Computed values

[PBEsol on HSE06 geometries] baddeleyite-type hafnium oxide, W_Hf-Si_Hf complex, charge -2, spin 1, about C1 symmetry, nucleus: W with 6 O at 2.02 to 2.24 Å, part of the defect and with the most spin (remark: transition-metal guests' couplings missed their lab check; may be spin-contaminated; much of the isotropic part may be the PAW potential's error; the PAW potential made test molecules' isotropic parts too large; the orbital term is left out, and may be large; the isotropic part lacks core polarization): isotropic ¹⁸³W hyperfine coupling a = -139 MHz